- zirconium germanate (ZrGeO4) (No. 65): HSE theoretical bandgap energy 3.13 eV
- YMoB4 (Pbam): r2SCAN+rVV10 theoretical bandgap energy 0.31 eV; vs measured: band gap = 0.28 eV (resistivity vs temperature)
- TiSnWO6 (No. 14): HSE theoretical bandgap energy 2.12 eV
- olivine-type Mg2GeS4: G0W0 with spin-orbit coupling theoretical bandgap energy 4.21 eV